DFT results

Ta(HCl)NCl(ads) → TaNCl(ads) + HCl(ads) on ε-TaN(10-11) (N termination) by harmonic transition-state theory on rev-vdW-DF2 (remark: this method missed its lab check on barriers; a reactant or product has no intact minimum) → log10 k_fwd (s⁻¹) at 200 °C 9.4, log10 k_fwd (s⁻¹) at 300 °C 10.0, log10 k_fwd (s⁻¹) at 400 °C 10.5
an isolated pair of neutral B and Bi atoms, lowest electronic state found, relative to the separate atoms by scalar-relativistic LDA (remark: not checked against measurements; lacks spin-orbit coupling, which matters here) → potential energy of interaction with the atoms 0.8 Å apart 143.3 eV, potential energy of interaction with the atoms 0.9 Å apart 88.97 eV, potential energy of interaction with the atoms 1 Å apart 56.10 eV, potential energy of interaction with the atoms 1.1 Å apart 35.37 eV, potential energy of interaction with the atoms 1.2 Å apart 21.85 eV, potential energy of interaction with the atoms 1.3 Å apart 12.84 eV
cubic Rh (Fm-3m), interstitial iodine, HI/H2 atmosphere at 1 bar per gas, in the absence of compound formation by PBEsol on rescaled r2SCAN geometries (remark: not checked against measurements; the small cell strains the interstitial, raising its energy) → log10 of the equilibrium concentration of dissolved I in atoms per host atom at 100 °C -123.3, log10 of the equilibrium concentration of dissolved I in atoms per host atom at 400 °C -70.6, log10 of the equilibrium concentration of dissolved I in atoms per host atom at 800 °C -46.0
OH-terminated α-cristobalite SiO2(101) (4.9 single silanols/nm²), etch step (*O)3SiF + HF(g) → (*O)2SiF2 + *OH (HF breaking the Si-O back bond), 1.63 nm² supercell by r2SCAN+rVV10 (remark: not checked against measurements) → E_ads before reaction (negative = bound) -0.67 eV, energy of the product relative to the separated reactants 0.05 eV, ΔE (separated reactants → product, best site) -0.47 eV
zincblende BAs, phosphorus at the boron position, atoms exchanged with reservoirs of the pure elements by r2SCAN with HSE06 band edges (remark: not checked against measurements) → defect formation energy E^f for a mid-gap Fermi level 3.37 eV, equilibrium charge state for a mid-gap Fermi level 1 e
monoclinic ZrO2, fluorine–hydrogen complex (F(i)–H(i)), charge -1, spin 1/2, about C1 symmetry, nucleus: Zr with 7 O at 2.05 to 2.28 Å, 5.74 Å from the atom with the most spin by PBEsol on HSE06 geometries (remark: not checked against measurements; this charge is never the stable one) → ⁹¹Zr nuclear quadrupole coupling constant (NQCC) -22.4 MHz
reaction in which water, assisted by HF, cleaves the B–F bond of [B(OH)3-F]⁻ in aqueous solution, 3 further explicit waters, etchant at 1 mol/L, a second alternative to the lowest path found, dissociative path by r2SCAN-D4/SMD//B3LYP-D4 (remark: this method missed its lab check) → overall free-energy barrier ΔG‡ (25 °C, largest climb from the reactants or any earlier minimum) 36.1 kJ mol⁻¹
bulk CaF2 (Fm-3m), etch reaction CaF2(s) + 2 HCl(g) → CaCl2(g) + 2 HF(g) by rev-vdW-DF2//r2SCAN+rVV10 (remark: only r2SCAN+rVV10 has a lab check's verdict) → total reaction energy per atom removed 3.87 eV